{"compound": "Ca2MnO3", "space_group": "Pmmn", "method": "r2SCAN+U", "cell volume per atom [Å^3/atom]": 13}
{"compound": "Ba2CaPoO6", "space_group": "Fm-3m, No. 225", "method": "r2SCANh", "cell volume per atom [Å^3/atom]": 16}
{"compound": "HBr2", "space_group": "P-1", "method": "r2SCAN+rVV10", "ΔHf [eV per atom]": -0.2}
{"compound": "AgAsP2S6", "space_group": "Pc, No. 7", "method": "hybrid DFT (HSE06)", "calculated energy band gap [eV]": 2.7}
{"compound": "Y5NiGa2", "space_group": "Fmmm", "method": "DFT (r2SCAN)", "cell volume per atom [Å^3/atom]": 25}
{"compound": "CsK2RhF6", "space_group": "F-43m, No. 216", "method": "DFT (r2SCAN)", "ΔHf [eV per atom]": -2.6}
{"compound": "Cs2UO2Br4 (cesium uranyl bromide)", "space_group": "P21/c, No. 14", "method": "r2SCAN+rVV10", "ΔHf [eV per atom]": -2.3}
{"compound": "RbGd2AsS2", "space_group": "P63/mmc, No. 194", "method": "DFT (PBE)", "ΔHf [eV per atom]": -1.7}